Calculated properties

compound	symmetry	case	theory	remark	surface energy [J/m2]
rock-salt titanium nitride	Fm-3m	(110)-oriented surface, slab thickness = 10.5 Å	DFT-PBEsol	doubtful: it includes the strain energy of another functional's geometry	2.99
CaGa	Cmcm	(100)-oriented surface, slab thickness = 3.9 Å	vdW-DF-cx	doubtful: it includes the strain energy of another functional's geometry	0.94
ordered Ge0.5Si0.5O2	C2221	(110)-oriented surface, slab thickness = 5.0 Å	SevenNet-l3i5 (machine-learned potential)	-	0.54
TiMoN2	P-3m1	(10-10)-oriented surface, slab thickness = 4.9 Å	DFT-PBEsol	-	2.13
Zn2Al3	Immm	(001)-oriented surface, slab thickness = 7.1 Å	DFT-PBEsol	-	1.06
TiSiC2	P63mc	(10-10) surface, 5.6 Å film	DFT-PBE	doubtful: it includes the strain energy of another functional's geometry	1.75
B2 CoTi	Pm-3m	(110) surface, 6.3 Å film	DFT-r2SCAN	doubtful: it includes the strain energy of another functional's geometry	2.28
cupric oxide (CuO)	P42/mmc	(101)-oriented surface, slab thickness = 7.6 Å	vdW-DF-cx	doubtful: it includes the strain energy of another functional's geometry	0.92
Na4ZrCO6	C2	(100)-oriented surface, slab thickness = 14.0 Å	PET-MAD-S 1.6+D3(BJ) (machine-learned potential)	-	0.71
marcasite-type copper diselenide	-	(100)-oriented surface, slab thickness = 7.6 Å	DFT-r2SCAN	doubtful: it includes the strain energy of another functional's geometry	0.51
TaSiC2	P63mc	(10-10)-oriented surface, slab thickness = 11.1 Å	DFT-PBEsol	doubtful: it includes the strain energy of another functional's geometry	1.90
TiNbB2	Amm2	(010)-oriented surface, slab thickness = 4.9 Å	MACE-MPA-0 (machine-learned potential)	-	3.27
VCoSi	Pnma	(100)-oriented surface, slab thickness = 8.9 Å	PET-OMAD-S (machine-learned potential)	-	3.46
NiAs-type chromium antimonide	-	(10-10)-oriented surface, slab thickness = 10.4 Å	DFT-PBE	-	0.90
chalcopyrite BeSiAs2	I-42d	(110) surface, 3.8 Å film	MACE-MPA-0 (machine-learned potential)	-	0.77
rock-salt RbCl	Fm-3m	(001) surface, 9.8 Å film	DFT-PBEsol	-	0.12
PbHgS2	R3m	(11-20)-oriented surface, slab thickness = 8.2 Å	MACE-MPA-0 (machine-learned potential)	-	0.19
ordered Ta0.5Nb0.5N	Imm2	(100)-oriented surface, slab thickness = 7.2 Å	optB88-vdW	doubtful: it includes the strain energy of another functional's geometry	3.62
ordered Ga0.5Al0.5Sb	R3m	(11-20)-oriented surface, slab thickness = 8.8 Å	DFT-PBE	-	0.49
cuprostibite (dicopper antimonide)	-	(100)-oriented surface, slab thickness = 5.9 Å	vdW-DF2	doubtful: it includes the strain energy of another functional's geometry	0.64
Cd3SSeTe	P3m1	(11-20)-oriented surface, slab thickness = 8.7 Å	PET-OMat-S+D3(BJ) (machine-learned potential)	-	0.38
PdNiGe2	Pmn21	(100)-oriented surface, slab thickness = 5.2 Å	DFT-PBEsol	-	1.40
wurtzite AlAs	P63mc	(10-10) surface, 6.9 Å film	DFT-PBEsol	-	0.70
NiZnGaBi	P3m1	(11-20)-oriented surface, slab thickness = 8.1 Å	DFT (LDA)	-	0.87
chalcopyrite copper indium diselenide	-	(110)-oriented surface, slab thickness = 6.1 Å	DFT-PBEsol	-	0.39
FeB-type TiSi	Pnma	(001) surface, 5.0 Å film	PET-OMAD-S (machine-learned potential)	-	2.44
kotulskite (palladium monotelluride)	-	(11-20)-oriented surface, slab thickness = 10.5 Å	WC	doubtful: it includes the strain energy of another functional's geometry	0.65
WP	P-6m2	(11-20) surface, 4.8 Å film	revPBE	doubtful: it includes the strain energy of another functional's geometry	2.08
CuGa2SiN4	P-6m2	(11-20)-oriented surface, slab thickness = 4.8 Å	DFT-PBE	doubtful: it includes the strain energy of another functional's geometry	1.57
FeCoNi	P2/m	(001)-oriented surface, slab thickness = 6.1 Å	SevenNet-l3i5 (machine-learned potential)	-	1.88
Ti8CN3	Cmmm	(100)-oriented surface, slab thickness = 10.4 Å	DFT-r2SCAN	doubtful: it includes the strain energy of another functional's geometry	2.59
LuGaO3	C2/m	(001)-oriented surface, slab thickness = 11.9 Å	MACE-MPA-0 (machine-learned potential)	-	1.50